Computed values

## F-covered Al(111) (0.9 F atoms per nm² on the terrace), etch step *Al + *F → AlF(g) (the Al is an adatom, and takes F from the terrace), surface unit cell of 1.10 nm²
rev-vdW-DF2//r2SCAN+rVV10 results
remark: not checked against measurements
E_rxn to the isolated products: 0.77 eV
reaction energy with the adsorbed products as the final state: -0.18 eV
product desorption energy: 0.95 eV
ΔE_rxn with the product adsorbed in its lowest-energy form found: -0.44 eV
desorption energy of the gaseous product relative to its most stable adsorbed state found: 1.20 eV

## bond scission of adsorbed CHCHCHCHCHO that gives CHCHCCHCHO* and H* on ruthenium (0001)
harmonic transition-state theory on rev-vdW-DF2 results
remark: this method missed its lab check on barriers
log10(k_1/s⁻¹), forward step, T = 200 °C: 11.8
log10(k_1/s⁻¹), forward step, T = 300 °C: 12.0
log10(k_1/s⁻¹), forward step, T = 400 °C: 12.2
base-10 logarithm of the per-site reverse rate constant in s⁻¹ at 300 °C and unit coverages: 8.2

## the gas-phase reaction SiH2(CH3)2 → SiHCH3 + CH4
r2SCAN+rVV10//PBE0-D3(BJ) results
remark: not checked against measurements
molar reaction enthalpy at 298 K: 239.3 kJ/mol

## transition state of the gas-phase silylation Pt(MeCp)(CH3)3 + SiH2Cl2 → Pt(SiHCl2)(MeCp)(CH3)2 + CH4, singlet PES, step 2/2
ωB97X-D3(BJ) results
r(Pt–C) of the scissile bond: 2.11 Å
Pt-C Mayer bond order (bond broken by the reaction): 0.81
r(H–Si) of the scissile bond: 2.52 Å
H-Si Mayer bond order (bond broken by the reaction): 0.06
Pt-Si bond distance (bond that forms during the reaction): 2.31 Å
Pt-Si Mayer bond order (bond formed by the reaction): 0.72

## amorphous Si4O5N2, one H2O molecule, at one cell's bottleneck, in a ring of 6 Si, 1 N and 5 O atoms, centred 1.91 Å from the nearest atom of the undisturbed glass, closest contact H to O 1.88 Å
PBE0-D3(BJ) on r2SCAN+rVV10 geometries results
remark: not checked against measurements; a learned potential made the glass; for the intact gas, which may also react with the glass
overall permeation barrier along the optimal minimum-energy path (MEP) through the glass, referenced to the isolated gas species: 0.78 eV
E_a for diffusion (highest transition state on the easiest route through the glass vs. the most stable site): 1.36 eV

## gaseous AuF2, name: gold difluoride
binary-encounter-Bethe (BEB) theory on Hartree-Fock orbitals with an ωB97M-V threshold results
remark: not checked against measurements; its ionization threshold is unsure; Hartree-Fock's electronic state may differ from DFT's
total electron-impact ionization cross section Q_ion(15 eV): 0.129 Å²
total electron-impact ionization cross section Q_ion(20 eV): 1.06 Å²
total electron-impact ionization cross section Q_ion(30 eV): 3.21 Å²
total electron-impact ionization cross section Q_ion(50 eV): 5.39 Å²
total electron-impact ionization cross section Q_ion(70 eV): 6.26 Å²
total electron-impact ionization cross section Q_ion(100 eV): 6.64 Å²

## bare NiAl(110), Ga atom (in C2H6Ga; bonded to 2 C, and to 2 Ni of the surface) of reacted GaMe3 (split into C2H6Ga (on Ni) and CH3 (on Al and Ni)), coverage 1.08 per nm²
r2SCAN ΔSCF on r2SCAN+rVV10 geometries results
remark: its lab check passed, but had no case like this; its calibration, in a metal, may not carry over; other products may be lower
BE(Ga 2p3/2) relative to the Fermi edge with single-line experimental calibration: 1116.15 eV

## PbZrO3 (lead zirconate) (space group Pbam, #55), Mg dopant on a Pb site, 4g Wyckoff position, first coordination shell of 4 oxygen atoms at an average distance of 2.50 Å
HSE06 results
maximum stable charge state: 2 e
lowest stable charge state q: -2 e